Calculated properties

r2SCAN+rVV10 run on CuInP2S6-type monolayer of CuInP2S6 at the transition state of uniform reversal with its dipole like the polar form's, the polar form is taken with its dipole pointing up, in an applied vertical field D/ε0, positive upward, atoms held fixed (remark: not checked against measurements) finished: energy relative to its polar form at -2 V/nm = 231.53 meV per 10-atom cell, energy relative to its polar form at -1 V/nm = 238.70 meV per 10-atom cell, energy relative to its polar form at -0.4 V/nm = 243.06 meV per 10-atom cell, energy relative to its polar form at 0 V/nm = 245.99 meV per 10-atom cell, energy relative to its polar form at 0.4 V/nm = 248.95 meV per 10-atom cell, energy relative to its polar form at 1 V/nm = 253.41 meV per 10-atom cell
PBEsol run on a CuInP2S6-type monolayer of CuInP2Se6 at the transition state of uniform reversal with its dipole like the polar form's, the polar form is taken with its dipole pointing up, in an applied vertical field D/ε0, positive upward, atoms held fixed (remark: not checked against measurements) finished: energy relative to its polar form at -2 V/nm = 53.32 meV per 10-atom cell, energy relative to its polar form at -1 V/nm = 57.99 meV per 10-atom cell, energy relative to its polar form at -0.4 V/nm = 60.86 meV per 10-atom cell, energy relative to its polar form at 0 V/nm = 62.80 meV per 10-atom cell, energy relative to its polar form at 0.4 V/nm = 64.76 meV per 10-atom cell, energy relative to its polar form at 1 V/nm = 67.75 meV per 10-atom cell